First-principles data

Crystal & Symmetry & Case & Theory & Remark & Result & lab value \\
\hline
tetragonal Al3 As2 P1 & I-4m2, tetragonal & - & SevenNet-0+D3(BJ) (machine-learned potential) & - & lowest optical phonon frequency at Γ (imaginary shown as negative) 98.77 cm-1 & - \\
cubic Ag1 Cl6 Fr1 Ga1 K1 & F-43m, cubic & in the unit cell of FrKScAgCl$_6$ & GGA-PBEsol & - & onset energy of strong light absorption (abs. coeff. 10/μm) 2.928 eV; power reflection coefficient at 589 nm 14.17 %; n at 589 nm 2.190; extinction coefficient κ (λ = 589 nm) 0.175; n at 193 nm 2.110; extinction coefficient κ (λ = 193 nm) 0.671 & - \\
orthorhombic Hf1 Si4 Ti2 W1 & Pmm2, orthorhombic & - & vdW-DF3-opt2 & - & density of states within about 0.2 eV of the Fermi energy 0.494 states/eV per atom & - \\
trigonal S1 Zn1 & P3m1, trigonal & (10-10) plane strained biaxially by +2%, remaining dimensions unchanged & r²SCAN & - & effective mass of electrons 0.19 m_0 & unstrained S1 Zn1 (phase not stated): electron mass 0.28 m_e (300 K) \\
tetragonal Ge2 Zr1 & P4/nmm, tetragonal & - & GGA-PBEsol & - & E$_f$ -0.45 eV atom⁻¹ & - \\
trigonal Al2 La3 O9 Y1 & P3m1, trigonal & - & GGA-PBEsol & - & effective mass of electrons 0.57 m_0 & - \\
tetragonal Cu1 V7 & I4/mmm, tetragonal & - & r²SCAN & - & average volume per atom 13.0 Å³/atom & - \\
triclinic C$_7$H$_6$ClNO$_2$ & P-1, triclinic & at 3 GPa & r²SCAN & doubtful & effective mass of electrons 4.21 m_0 & - \\
tetragonal Mo1 O8 Ti2 Zr1 & P422, tetragonal & at 1.5 GPa & r²SCAN & - & largest on-site spin moment 1.657 μ_B & - \\
trigonal Hg2 Pb4 Se1 Te5 & P3m1, trigonal & - & HSE & - & average volume per atom 41.6 Å³/atom & - \\
rhombohedral C1 Ga1 W2 & R-3m, rhombohedral & in the unit cell of Nb$_2$GaC & HSE & - & elastic stiffness c44 -159.4 GPa & - \\
tetragonal Re7 V1 & P4/mmm, tetragonal & - & GGA-PBEsol & - & density of states within about 0.2 eV of the Fermi energy 0.897 states/eV per atom; isotropic shear modulus μ (Hill approximation) 127.6 GPa; isotropic Young's modulus in the Voigt–Reuss–Hill (VRH) scheme 342.9 GPa; elastic stiffness c11 566.5 GPa; elastic stiffness c12 217.7 GPa; elastic stiffness c13 316.5 GPa & - \\